Simulation summary

When a freestanding (110)-oriented film of rocksalt AlN (Fm-3m, 10 cation layers thick) (2×2 lateral supercell (A = 46 Å²), top and bottom surfaces each carrying 2 H₂O) is calculated with one-shot HSE06 on r²SCAN+rVV10 orbitals and geometries (remark: not checked against measurements; sensitive to the arrangement of H; the k-mesh can miss a band edge), the electron affinity (from the bulk band edge, mean of both faces) is -1.52 eV.
When an m-Hf₀.₅Zr₀.₅O₂ (111) slab in vacuum (P21/c, 5 cation layers) (alternately stacked Hf and Zr planes, 1 × (3 O removed, 2 N put in their place) per side per 49 Å² cell) is calculated with one-shot HSE06 on r²SCAN+rVV10 orbitals and geometries (remark: not checked against measurements; the k-mesh can miss a band edge), the electron affinity (face with the higher vacuum level) is 1.89 eV.